Calculations on the gas-phase reaction Zn(OMe)2 + H2O → Zn(OH)(OMe) + MeOH with PBE0-D3(BJ) yield a size of the imaginary frequency along the reaction coordinate at the transition state of 866 1/cm, a r‡(O···H), breaking of 1.197 Å, a r‡(Zn···O), breaking of 1.953 Å, a r‡(O···H), forming of 1.226 Å and a r‡(Zn···O), forming of 1.972 Å.
Calculations on the gas-phase reaction SEt2 → SHEt + C2H4 with PBE0-D3(BJ) yield a size of the imaginary frequency along the reaction coordinate at the transition state of 1025 1/cm, a r‡(C···H), breaking of 1.324 Å, a r‡(S···C), breaking of 2.525 Å and a r‡(S···H), forming of 1.677 Å.